Relaxed structures from a DFT study of Ca on Ga's site next to Ca on Ga's site in GaN (P63mc)

They can include metastable forms, forms that only their symmetry keeps from distorting, and reference structures, such as a clean host or a free molecule. Many lattices were held, and may come from another functional. Learned potentials proposed many of the starting structures, and made any amorphous part.

A supercell with the defect (2 Ca, 76 Ga and 78 N atoms, charge -1, net moment 1 μB), relaxed in HSE06:
156
Lattice="11.1438 -2.7574 5.1846 -1.592 -8.2721 10.3692 6.3679 -5.5148 -10.3692" pbc="T T T"
N 7.955 -6.7 -8.507
Ga 6.356 -7.404 -7.792
N 6.354 -7.353 -5.832
N 9.521 -7.359 -5.829
N 12.653 -7.359 -5.831
N 4.749 -4.611 -5.785
Ga 6.378 -9.185 -5.199
Ga 4.772 -6.451 -5.169
Ga 7.941 -6.43 -5.165
Ga 11.096 -6.428 -5.194
N 6.395 -9.176 -3.261
N 9.563 -9.19 -3.238
N 12.731 -9.194 -3.235
N 15.907 -9.198 -3.23
N 4.778 -6.443 -3.219
N 7.954 -6.447 -3.208
N 11.113 -6.428 -3.235
N 3.181 -3.688 -3.229
N 6.343 -3.668 -3.198
Ga 7.967 -10.102 -2.605
Ga 11.143 -10.116 -2.595
Ga 14.316 -10.126 -2.596
Ga 4.79 -10.039 -2.61
Ga 6.372 -7.355 -2.574
Ga 9.538 -7.356 -2.586
Ga 12.683 -7.359 -2.595
Ga 4.77 -4.605 -2.578
Ga 7.955 -4.596 -2.615
Ga 15.77 -7.389 -2.533
N 6.637 -13.018 -0.666
N 7.97 -10.089 -0.662
N 4.776 -9.814 -0.723
N 7.971 -4.582 -0.652
N 3.248 -1.912 -0.664
N 11.151 -10.109 -0.64
N 14.324 -10.11 -0.644
N 12.728 -7.354 -0.642
N 3.148 -7.288 -0.636
N 6.403 -7.304 -0.627
N 9.562 -7.346 -0.636
N 4.792 -4.614 -0.632
N 11.154 -4.598 -0.642
Ca 4.763 -11.948 -0.206
Ga 8.083 -11.944 -0.031
Ga 11.19 -11.947 0.009
Ga 14.336 -11.947 -0.008
Ga 9.559 -9.184 0.002
Ga 12.736 -9.189 0.002
Ga 3.171 -9.125 -0.013
Ga 6.387 -9.142 -0.008
Ga 4.783 -6.443 -0.001
Ga 7.981 -6.407 -0.001
Ga 11.145 -6.431 0.003
Ga 14.31 -6.434 0.014
Ga 3.203 -3.711 0.007
Ga 6.377 -3.68 -0.005
Ga 1.646 -1.02 -0.033
N 9.541 -14.704 1.948
N 14.329 -11.93 1.931
N 8.194 -11.819 1.866
N 9.549 -3.701 1.922
N 11.21 -11.94 1.959
N 6.376 -9.198 1.961
N 12.74 -9.178 1.952
N 3.143 -9.141 1.95
N 9.588 -9.14 1.952
N 4.786 -6.455 1.957
N 1.569 -6.426 1.959
N 7.967 -6.431 1.954
N 11.154 -6.422 1.95
N 3.212 -3.737 1.955
N 6.374 -3.679 1.952
N 4.449 -11.768 2.057
Ca 6.355 -12.858 2.485
Ga 12.768 -12.869 2.597
Ga 9.605 -12.848 2.582
Ga 8.013 -10.083 2.584
Ga 11.152 -10.104 2.588
Ga 14.322 -10.101 2.6
Ga 6.385 -7.356 2.594
Ga 3.166 -7.316 2.593
Ga 9.566 -7.329 2.597
Ga 12.732 -7.347 2.6
Ga 1.586 -4.59 2.584
Ga 4.796 -4.619 2.593
Ga 7.961 -4.598 2.598
Ga 11.143 -4.588 2.58
Ga 3.185 -1.892 2.578
Ga 6.352 -1.836 2.587
Ga 4.735 -9.975 2.653
N 14.058 -15.771 4.455
N 9.548 -12.861 4.548
N 1.595 -10.115 4.541
N 7.96 -10.108 4.548
N 11.136 -10.108 4.546
N 6.36 -7.374 4.547
N 9.547 -7.359 4.549
N 3.18 -7.349 4.543
N 7.918 -4.653 4.548
N 1.594 -4.594 4.536
N 4.769 -4.607 4.544
N 11.121 -4.598 4.523
N 12.739 -12.868 4.555
N 4.77 -10.092 4.586
N 12.722 -7.335 4.551
N 6.352 -12.859 4.726
Ga 12.659 -14.729 5.165
Ga 4.761 -11.948 5.221
Ga 7.951 -11.946 5.21
Ga 11.14 -11.948 5.183
Ga 3.171 -9.181 5.196
Ga 6.376 -9.2 5.203
Ga 9.547 -9.195 5.188
Ga 12.708 -9.165 5.189
Ga 7.948 -6.464 5.19
Ga 1.595 -6.425 5.18
Ga 4.778 -6.439 5.179
Ga 11.129 -6.426 5.19
Ga 3.183 -3.676 5.178
Ga 6.356 -3.681 5.175
Ga 9.5 -3.712 5.171
N 12.661 -14.699 7.131
N 11.135 -11.942 7.141
N 3.184 -9.189 7.137
N 9.541 -9.206 7.143
N 11.106 -6.484 7.14
N 1.621 -6.424 7.122
N 4.79 -6.434 7.125
N 7.958 -6.449 7.144
N 7.968 -11.937 7.17
N 6.371 -9.199 7.154
Ga 9.548 -12.867 7.779
Ga 12.721 -12.862 7.771
Ga 1.605 -10.126 7.775
Ga 4.771 -10.109 7.789
Ga 7.962 -10.112 7.803
Ga 11.131 -10.109 7.789
Ga 0.075 -7.39 7.795
Ga 3.206 -7.353 7.77
Ga 6.368 -7.358 7.777
Ga 9.537 -7.383 7.794
N 4.79 -10.115 9.735
N 11.141 -10.108 9.748
N 3.288 -7.368 9.702
N 6.397 -7.353 9.72
N 7.977 -10.1 9.758
N 9.56 -7.367 9.751
Ga 7.965 -11.951 10.352
Ga 11.147 -11.953 10.366
Ga 3.193 -9.194 10.361
Ga 6.368 -9.185 10.363
Ga 9.561 -9.193 10.431
N 11.156 -11.969 12.307
N 6.345 -9.18 12.301
N 9.563 -9.197 12.419
Ga 7.898 -10.148 12.939
